1. Pt2Si (I4/mmm): PBEsol with the coupling to phonons Sommerfeld constant γ 2.21 mJ/(mol K²)
2. tetragonal LaPdSi₃ (No. 107): PBEsol with the coupling to phonons Sommerfeld constant γ 4.68 mJ/(mol K²)